## unsupported (100) slab of rutile TiO2 (space group P42/mnm) containing 3 cation layers, clean surface
r²SCAN+rVV10 results
remark: this method missed its lab check
change from the bulk in the spacing between cation layers 1 and 2 (counted from the surface, mean of both faces): -1.9 %

## α-cristobalite SiO2(101) with 4.9 single silanols per nm², surface O atom (bonded to Si, and to Ru of the adsorbate; accepting an H bond from O; 0.5 Å below the adsorbate-free surface's top heavy atom) beside the adsorbed product of the step O-H* + Ru(EtCp)(dmpd) → O-Ru(EtCp)* + Hdmpd (dmpd = 2,4-dimethylpentadienyl), coverage 0.61 per nm²
r²SCAN on r²SCAN+rVV10 geometries results
remark: the product may have lower forms
Bader charge of O (ground state): -1.46 e
Bader charge of O (with the core hole, counting its charge): -0.85 e

## a-InGaZnO4 functionalized with OH at 6.9 groups/nm², Ti atom (bonded to 4 Cl, and to O of the surface) of intact adsorbed TiCl4, surface coverage 0.86 nm⁻²
r²SCAN ΔSCF on r²SCAN+rVV10 geometries results
remark: not checked against measurements; one small patch, and a learned potential made the glass; the surface is metastable, as it has a lower form; a bond of the surface opens; less sure for a transition metal in a compound
initial-state part of the Ti 2p3/2 shift (relative to Ti bonded to 4 Cl in gaseous TiCl4): -1.22 eV

## an isolated pair of neutral As atoms, lowest electronic state found, head-on collision, by centre-of-mass energy
scalar-relativistic ωB97M-V results
remark: not checked against measurements
distance of closest approach (at 1000 eV): 0.596 Å
distance of closest approach (at 3000 eV): 0.4144 Å

## La3Sn5 [Cmcm], r2SCAN structure, axes b < a < c
PBEsol + Boltzmann transport with a constant mean free path results
remark: the same calculation in r2SCAN missed its lab check
apparent carrier density from the size of the mean Hall coefficient at 295 K: 1.17 ×10²² cm⁻³
Hall mobility at 295 K per nm of mean free path: 2.01 cm²/(V s)

## gaseous TaOF2⁻, singlet, anion of: difluorooxotantalum
ωB97X-D3(BJ) results
zero-point energy: 0.165 eV

## bcc Mo(110)/CsCl-type IrAl(110) interface, stack given from the bottom up, 4/2 in-plane cell matching, maximum strain 2.6%, parallel close-packed rows
PBEsol + Landauer transport results
remark: the same calculation in r2SCAN missed its lab check on sharp joins of pure metals; an idealized interface
specific resistance: 6.91 fΩ m²
mean electron reflection probability (incident from the lower Mo): 91.0 %
mean electron reflection probability (incident from the upper IrAl): 65.3 %
Landauer conductance per area: 0.1132 ×10¹⁵ S/m²

## NH2 adsorbed on bare TiN(111), ending in Ti, coverage 1.08 per nm², intact
rev-vdW-DF2 results
shortest bond from adsorbate N to surface Ti: 2.17 Å

## half-monolayer (2×1) phase of O in triply coordinated sites on Mo(110), C atom (in C6H18HfN3; bonded to 3 H and N; one of 6 alike) of reacted Hf(NMe2)4 (split into C6H18HfN3 (on Mo and O) and C2H6N (on Mo)), surface coverage 0.89 nm⁻²
r²SCAN+rVV10 results
remark: other products may be lower
shortest bond length C-H: 1.09 Å
longest bond length C-H: 1.10 Å
bond length C-N: 1.47 Å
height above the adsorbate-free surface's top heavy atom: 2.1 Å

## MgO (magnesium monoxide) [Fm-3m, #225], Ag in an interstitial position
r2SCAN results
distance from the Ag atom to its nearest neighbour, O (charge +3): 1.90 Å
distance from the Ag atom to its nearest neighbour, O (charge +2): 1.93 Å
distance from the Ag atom to its nearest neighbour, O (charge +1): 2.02 Å
distance from the Ag atom to its nearest neighbour, O (charge 0): 2.18 Å
distance from the Ag atom to its nearest neighbour, Mg (charge -1): 2.26 Å

## CH3C(CH)NCHCHNC(CH)CH3* → CH3C(CH)NCHCHN* + CH3CCH* on Al/Ni-terminated NiAl(110)
RPBE//rev-vdW-DF2 results
remark: not checked against measurements
reaction energy (each species adsorbed separately): -0.06 eV

## Pd (palladium) [Fm-3m, #225], pure shear stress on the (111) plane in the [11-2] direction
RPBE results
remark: the same calculation in r2SCAN missed its lab check
ideal shear strength (first peak of the true stress): 1.68 GPa